With DFT-PBEsol, we obtain for W₅Mo (space group Cmmm, #65) a D(E) averaged from about 0.2 eV below to about 0.2 eV above EF of 0.504 states/eV per atom.
Calculations on Pb substituting for Sn (10-fold site) in ZrTiSn2 (space group Pmn21) (1 in 16) with DFT-r2SCAN yield a D(E) averaged from about 0.4 eV below to about 0.4 eV above EF of 0.501 states/eV per atom.
With r²SCAN+D3(BJ), we obtain for S-site As (site 4 of 6) in PdTiMoS₆ (space group Cm, #8) (on 1 of 18 sublattice sites) a lattice parameter a of 11.57 Å, a b of 3.162 Å, a c of 9.917 Å, a mean dopant–neighbour distance over the 3 closest atoms of 2.558 Å and a volumetric strain based on volume per atom of 1.032 %.
Calculations on Ni₄BiAs₃P₄ (space group P1, #1) with DFT-r2SCAN (remark: doubtful: it includes the strain energy of another functional's geometry) yield an enthalpy of mixing ΔH_mix from the Pca21 end members NiAsP and NiBiP of 40.05 meV per atom.
Calculations on neutral As on the Al site (next to 2 As and 2 Sb) in GaAl₄As₃Sb₂ (space group Cm, #8) (30-atom cell, chemical potentials of the pure elements) with PET-MAD-S 1.6 (machine-learned potential) yield an energy of formation of 1.9 eV.
With DFT-PBEsol, we obtain for P-site O in CeP (space group Fm3̄m, #225) (on 1 of 16 sublattice sites) an energy of substitution of -2.0 eV.
With BLYP, we obtain for FeCoPtNi (space group Pmmm, #47) (remark: doubtful: it includes the strain energy of another functional's geometry) an enthalpy of formation of -0.1 eV/atom.
With HSE03, we obtain for the (100) surface of SnSiO4 (space group P-421m) (8.9 Å film) an E_vac − E_CBM of 5.3 eV.
Calculations on RuO₂ (space group P4₂/mnm, #136) with LAK yield a D(E) averaged from about 0.4 eV below to about 0.4 eV above EF of 0.543 states/eV per atom.
With DFT (LDA), we obtain for Hf4TlSn2 (space group Cmmm) (remark: doubtful: it includes the strain energy of another functional's geometry) an enthalpy of formation of -0.1 eV/atom.
With PBEsol0, we obtain for Pb₂ZrTiO₆ (space group P4mm, #99) a calculated maximum gap around the Fermi energy of 3.639 eV and a calculated gap between the highest occupied and lowest unoccupied levels of 3.639 eV.
Calculations on Na₄MgZnSi₂O₈ (space group P1, #1) with HSE06@PBE yield a calculated band-gap energy of 5.4 eV.
With DFT-PBEsol, we obtain for InGaAlAs₃ (space group P3m1, #156) a calculated lowest direct band-gap energy E_dir of 0.307 eV.
With revPBE, we obtain for a neutral Zr-on-Hf antisite in HfZrO4 (space group I41/a) (24-atom cell) a calculated maximum gap around the Fermi energy of 4.170 eV and a calculated gap between the highest occupied and lowest unoccupied levels of 4.170 eV.
With DFT-PBEsol, we obtain for a (112̄0) slab of CdZnO₂ (space group P3m1, #156) (3.4 Å slab) an E_vac − E_CBM of 4.4 eV.
With vdW-DF-cx, we obtain for the (10-10) surface of CoAu3Cu2Sn6 (space group P-3m1) (10.8 Å film) a D(E) averaged from about 0.2 eV below to about 0.2 eV above EF of 0.539 states/eV per atom.